We ran r²SCAN+rVV10 on SiGe (space group #156) and found that its V/N is 21.2 A^3/atom. We ran PBEsol on ZrSiC₂ (space group #156) (at 3 GPa) (remark: doubtful: the gap is so narrow that the bands may be crossed or inverted) and found that its computed direct band gap is 0.287 eV.